Computed values

[r2SCAN+D3(BJ)] In8Te2Se3S3 in Pm, neutral In antisite on the Te site (site 2 of 2), supercell of 32 atoms: mean outward relaxation of the nearest neighbours around the defect = 0.115 angstrom, largest displacement magnitude among host-lattice atoms = 1.547 angstrom
[r2SCAN+SOC] Hf3Ag in Pm-3n (remark: doubtful: it includes the strain energy of another functional's geometry): formation energy = 0.08 eV atom⁻¹
[DFT (r2SCAN)] Nb5Se4 in I4/m, S substituting for Se, 1 in 12: density of states N(E) averaged over approximately EF ± 0.4 eV = 0.525 states/eV per atom
[PET-OMAD-S (machine-learned potential)] PbGe4 in Imm2: elastic Debye temperature θD = 230.3 K
[PET-OMAD-S (machine-learned potential)] SnNb2O6 (001) in C2/c, slab thickness = 5.6 Å (remark: doubtful: the cells may differ in a second way, such as a distortion that only some of them made, so their differences needn't come from the stated change): surface energy γ = 0.44 J/m2
[DFT (PBEsol)] 6H-ZnS in P63mc, Re substituting for Zn (site 1 of 3), 1 in 18 (remark: doubtful: the moment doesn't fit the electron count, so bands are partly filled on this k-mesh): cell spin magnetic moment = 0.623 Bohr magnetons, largest local spin magnetic moment μ_spin = 0.323 Bohr magnetons
[MACE-MPA-0 (machine-learned potential)] AgGaSTe in Cc: G_Hill = 15.73 GPa, Young's modulus (Voigt–Reuss–Hill average) = 42.20 GPa, polycrystalline Poisson's ratio ν (Hill average) = 0.342, speed of sound (longitudinal, polycrystalline) = 3.527 km/s, polycrystalline transverse sound velocity = 1.730 km/s, elastic Debye temperature θD = 193.7 K
[DFT (PBEsol)] InAlSe2 in P-1, (010) surface, 5.0 Å film: surface energy γ = 0.16 J/m2
[DFT (r2SCAN)] Ru2O5 in C2/c, P substituting for O (site 2 of 3), 1 out of 20: substitution energy E_sub = -0.38 eV
[r2SCAN+SOC] Pd15AgSn4 in P4/mmm, neutral Sn vacancy (site 1 of 2), 40-atom cell, from the pure elements (remark: doubtful: it includes the strain energy of another functional's geometry): defect formation energy = 3.24 eV
[hybrid DFT (HSE06)] Mg3S2Se (100) in Immm, slab thickness = 7.4 Å: average nearest-neighbor distance ⟨dNN⟩ = 2.462 angstrom, distance between the top and bottom atomic planes of the slab = 5.965 angstrom, min. internuclear distance = 2.419 angstrom
[OFR2] ZrTi4N2 in R-3m: density of states N(E) averaged over approximately EF ± 0.4 eV = 0.912 states/eV per atom
[r2SCAN+rVV10+SOC] MoReS4 in Cm, two-dimensional structure, layer count 1: calculated lowest direct band-gap energy E_dir = 0.671 eV
[DFT (PBEsol)] K2SiH6 in P-3m1: elastic stiffness coefficient c13 = 7.61 GPa, elastic stiffness coefficient c33 = 30.05 GPa, elastic stiffness coefficient c44 = 10.64 GPa, polycrystalline Poisson's ratio ν (Hill average) = 0.219, speed of sound (longitudinal, polycrystalline) = 4.798 km/s, polycrystalline transverse sound velocity = 2.877 km/s
[DFT (r2SCAN)] CaNiSb2 in P4/nmm, neutral Sb-on-Ni antisite, 32-atom cell: density of states N(E) averaged over approximately EF ± 0.4 eV = 0.479 states/eV per atom
[DFT (r2SCAN)] cubic Laves phase NbCr2, Pd substituting for Cr, 1 out of 16: lattice parameter along the a axis = 6.938 angstrom, ⟨dNN⟩ (dopant site, 6-fold coordination) = 2.559 angstrom, relative variation of the volume per atom = 0.990 %